α-cristobalite SiO2(101) with 4.9 F per nm², then modified (O replaced by 2 F: 3.7 per nm²), recoil ejection of OSiF3 from the surface, one run with OSiF3 recoiling as a unit at an initial 13.1 eV along the outward normal, bound to the surface by 1 O–Si bond, its O starting 2.54 Å below the uppermost atom, 1.63 nm² supercell at 0 K
functional: r²SCAN molecular dynamics
sphere-integrated magnetic moment on the OSiF3 fragment after 11.96 fs: 0.00 μB
sphere-integrated magnetic moment on the OSiF3 fragment after 22.94 fs: 0.00 μB
sphere-integrated magnetic moment on the OSiF3 fragment after 37.41 fs: 0.00 μB
sphere-integrated magnetic moment on the OSiF3 fragment after 53.76 fs: 0.00 μB
sphere-integrated magnetic moment on the OSiF3 fragment after 80.18 fs: 0.49 μB
sphere-integrated magnetic moment on the OSiF3 fragment after 106.7 fs: 0.57 μB